Simulation summary

We ran r²SCAN on CeRhGe (Pnma) and found that its magnetic moment is 0.00 μB/atom.

We ran r²SCAN on SrCu₂SnSe₄ (Ama2) and found that its magnetic moment is 0.00 μB/atom.

When Li₂CuAs (P6₃/mmc) is calculated with r²SCAN+rVV10, the magnetic moment is 0.00 μB/atom.

When SrMo₂O₇ (Fmm2) is calculated with r²SCAN, the magnetic moment is 0.00 μB/atom.

When BaRuPtAs₂ (I4/mmm) is calculated with r²SCAN, the magnetic moment is 0.00 μB/atom.

We ran r²SCAN on BaZnNpN₃ (P2₁/m) and found that its magnetic moment is 0.00 μB/atom.

When Mn₂Fe (P-3m1) is calculated with r²SCAN, the magnetic moment is 0.28 μB/atom.

When Si₂O₃Br₂ (I4₁) is calculated with r²SCAN, the magnetic moment is 0.00 μB/atom.

We ran r²SCAN on Eu₂O₃ (R-3c) and found that its magnetic moment is 2.40 μB/atom.

We ran r²SCAN on Fe₃CoP₂ (P2₁/m) and found that its magnetic moment is 0.87 μB/atom.

When YHfO₂N (P1) is calculated with r²SCAN, the magnetic moment is 0.00 μB/atom.

We ran r²SCAN+U on Cs₂K₂Ni₃F₁₀ (I4/mmm) and found that its magnetic moment is 0.00 μB/atom.

We ran r²SCAN+U on KMnVO4 (P-3) and found that its magnetic moment is 0.00 μB/atom.

We ran r²SCAN+rVV10 on NaOH·2H₂O (Pmn2₁) and found that its magnetic moment is 0.00 μB/atom.

When ReCoOsB₂ (Imm2) is calculated with r²SCAN, the magnetic moment is 0.00 μB/atom.

When Nb₄NiP (I422) is calculated with r²SCAN, the magnetic moment is 0.00 μB/atom.